crystal, case, theory, remark, result
"hydroxylated tetragonal SrTiO3(001), SrO-ended, with 3.3 OH that bridge two Sr and 3.3 lattice OH per nm²", "band of the bend of OH bonded to two Sr (mixed with the skeletal bend at OH bonded to two Sr and Ti; 5 modes per cell), 1.2 nm² per periodic cell", PBEsol, not checked against measurements; the real surface's full reconstruction is left out, "infrared intensity (per cell, field normal to the surface) 0.1 km/mol"
"OH-covered monoclinic HfO₂(-111) (2.3 terminal OH nm⁻², 2.3 bridging OH nm⁻²)", "band of the bend of OH bonded to Hf (one mode per cell) at the reacting site before the step OH* + CF3COOH → O2CCF3* + H2O, 1.3 nm² per periodic cell", rev-vdW-DF2, not checked against measurements, "infrared intensity (per cell, field normal to the surface) 23 km/mol"
α-cristobalite SiO2(101) with 4.9 single silanols per nm², "band of the O-H stretch of weakly hydrogen-bonded OH bonded to Si (one mode per cell) at the reacting site before the step O-H* + GaMe3 → O-GaMe2* + CH4, 1.6 nm² cell", r2SCAN+rVV10, not checked against measurements, "infrared intensity (per cell, field normal to the surface) 18 km/mol"
"amorphous Si₂N₂O with 1.7 NH₂/nm², 3.4 OH/nm² and 3.4 NH/nm²", "band of the symmetric N-H stretch of NH2 bonded to Si (2 modes per cell), 1.2 nm² per periodic cell", PBEsol, "not checked against measurements; one small patch, and a learned potential made the glass; rough, from few k-points", "infrared intensity (per cell, summed over both in-plane directions) 140 km/mol"
"ZrO₂(-111) (monoclinic, hydroxylated, 4.5 bridging OH/nm²)", "band of the antisymmetric C-H stretch of CH3 bonded to Si (6 modes per cell) at the reacting site after the step O-H* + SiMe3(NMe2) → O-SiMe3* + HNMe2, 1.3 nm² per periodic cell", r2SCAN+rVV10, not checked against measurements; the product may have lower forms, "infrared intensity (per cell, field normal to the surface) 22 km/mol"
clean Si(111)-2×2 with adatoms, "band of the symmetric Si-H stretch of SiH2 bonded to Cl and Si (one mode per cell) at the reacting site after the step SiH2Cl2(g) → SiH2Cl* + Cl* (at an adatom and the nearest rest atom (bare Si and bare Si)), 1.5 nm² per periodic cell", PBEsol, not checked against measurements; the product may have lower forms, "infrared intensity (per cell, field normal to the surface) 4.6 km/mol"
β-Si3N4(0001) with 6.0 NH2 and 6.0 NH per nm², "band of the rock of CH3 bonded to Si (the 3rd highest in wavenumber of 4 such; one mode per cell) at the reacting site after the step N-H* + SiMe3(NMe2) → N-SiMe2(NMe2)* + CH4, 1.5 nm² cell", rev-vdW-DF2, not checked against measurements; the product may have lower forms, "infrared intensity (per cell, field normal to the surface) 0.0 km/mol"
hydroxylated α-Al₂O₃(0001) surface with 15.3 bridging OH groups per nm², "band of the O-H stretch of weakly hydrogen-bonded OH bonded to two Al (the higher in wavenumber of 2 such; 2 modes per cell) at the reacting site after the step O-H* + MoOCl4 → O-MoOCl3* + HCl, 1.4 nm² per periodic cell", PBEsol, not checked against measurements; the product may have lower forms, "infrared intensity (per cell, field normal to the surface) 160 km/mol"
bare Ge(001) slab with the (2×1) reconstruction, "band of the twist of SiH2 bonded to Ge and Si (mixed with the rock of SiH3 bonded to Si; wag of SiH2 bonded to Ge and Si; one mode per cell) at the reacting site after the step Si2H6(g) → Si2H5* + H* (at neighbouring atoms of two dimers in one row (bare Ge and bare Ge)), 2.6 nm² per periodic cell", r2SCAN+rVV10, "not checked against measurements; this method's intensities are noisy on Si and Ge, and weak ones by twofold or more; the product may have lower forms", "infrared intensity (per cell, field normal to the surface) 4.4 km/mol"
"hydroxylated wurtzite ZnO(0001), with 5.6 bridging OH per nm²", "band of the bend of OH bonded to three Zn (the lower in wavenumber of 2 such; one mode per cell) at the reacting site after the step O-H* + SiMe3(NMe2) → O-SiMe3* + HNMe2, 1.1 nm² cell", PBEsol, "not checked against measurements; the slab has an unscreened polarization field; the product may have lower forms; rough, from few k-points", "infrared intensity (per cell, summed over both in-plane directions) 200 km/mol"
Si₀.₅Ge₀.₅(100)-(2×1):H (one H bonded to each dimer atom), "band of the Hf-Si stretch of Si bonded to three Ge and Hf (mixed with the motion of the slab's own bonds; Hf-Cl stretch of Cl bonded to Hf; one mode per cell) at the reacting site after the step Si-H* + HfCl4 → Si-HfCl3* + HCl, 1.2 nm² per periodic cell", PBEsol, "not checked against measurements; one random arrangement of the alloy; the product may have lower forms; less sure, as it couples to atoms that were held", "infrared intensity (per cell, field normal to the surface) 14 km/mol"
adsorbate-free Ru(0001), "band of the scissor of NH2 bonded to N and Ru (one mode per cell) at the reacting site after the step N2H4 → NHNH2* + H* (N2H4 dissociates at a bond to H), 1.0 nm² per periodic cell", r2SCAN+rVV10, not checked against measurements; the product may have lower forms, "infrared intensity (per cell, field normal to the surface) 18 km/mol"
clean Si0.75Ge0.25(001)-2×1, "band of the Si-Si stretch of SiH3 bonded to Si (mixed with the motion of the slab's own bonds; one mode per cell) at the reacting site after the step SiH4(g) → SiH3* + H* (at the two atoms of one dimer (bare Si and bare Si)), 2.4 nm² per periodic cell", PBEsol, "not checked against measurements; the product may have lower forms; rough, from few k-points", "infrared intensity (per cell, summed over both in-plane directions) 0.2 km/mol"